Cs3LiGe4O10 (P-421m) was studied in HSE06 hybrid DFT, where its volume per atom equals 20.1 Å^3/atom.
triclinic Tl₁₃Sb₅O₂ (P1̄) was studied in r2SCAN meta-GGA, where its G-modulus equals 8 GPa and its modulus of elasticity equals 21 GPa.
trigonal K₂Mo₆Se₃S₃ (P3̄) was studied in r2SCAN+rVV10, where its area-averaged γ of the equilibrium crystal shape (ECS) equals 0.42 J/m^2, its area fraction of the dominant facet family in the Wulff shape equals 82 %, its equilibrium morphology flatness equals 1, its elongation of the equilibrium morphology equals 4.02, its sphericity Ψ of the equilibrium particle shape equals 0.75 and its 5 nm particle formation energy equals -0.791 eV per atom.
orthorhombic CoPdGe₂ (Pmc2₁) was studied in r2SCAN meta-GGA, where its maximum local magnetic moment equals 0.66 Bohr magnetons, its net magnetization equals 0.00 T, its magnitude of the spin polarization at the Fermi level equals 0.00 % and its energetic preference for ferromagnetism over the lowest-lying alternative ordering equals -9 meV per magnetic atom.
Within r2SCAN meta-GGA, Ta5C3N3 (P-31m) is found to have a formation energy per atom of -0.82 eV per atom.
Within r2SCAN meta-GGA, the (010) surface of HfMo7 (C2/m) is found to have a surface energy γ of 2.85 J/m^2.
Within r2SCAN meta-GGA, the (100) surface of Cr2WMo2O12 (Pbcn) is found to have an ionization potential (IP) of 7.17 eV.
β-B2O3 (Cmc21) was studied in r2SCAN meta-GGA, where its hole self-trapping energy equals 1.02 eV and its self-trapped hole level depth equals 2.67 eV.
cubic BiIrS (P2₁3) was studied in r2SCAN+rVV10, where its volume per atom equals 19.5 Å^3/atom.
Within r2SCAN meta-GGA, a neutral vacant copper site in orthorhombic NaCaCuSi (Pmn2₁) (copper-rich environment) is found to have a formation energy of 0.96 eV.
tetragonal PdCu₄AuSb (I4/mmm) was studied in r2SCAN meta-GGA, where its calculated band gap E_g equals 0.00 eV.
cubic RhAl₂ (Fm3̄m) was studied in r2SCAN meta-GGA, where its volume per atom equals 16.5 Å^3/atom.
Within r2SCAN meta-GGA, hexagonal K₂MgAu₉ (P6̄m2) is found to have a ρ of 12.11 g/cm³, a ΔE vs. competing phases of 31 meV/atom, a cohesive energy of 3.15 eV per atom and a DOS at the Fermi level of 0.28 per eV per atom.
The (111) surface plane of cubic lanthanum stannate (Fd3̄m) was studied in r2SCAN meta-GGA, where its surface energy γ equals 1.35 J/m^2.
trigonal Nb₅WOs₂ (P3₁21) was studied in r2SCAN meta-GGA, where its bulk modulus K equals 252 GPa.
Measurements on VP (P63/mmc) find a density of 5 g/cm³ (X-ray). NiAs-type vanadium phosphide (P6₃/mmc) was studied in r2SCAN+rVV10, where its ρ equals 4.91 g/cm³, its ΔE vs. competing phases equals -59 meV/atom, its cohesive energy equals 5.17 eV per atom and its DOS at the Fermi level equals 0.38 per eV per atom.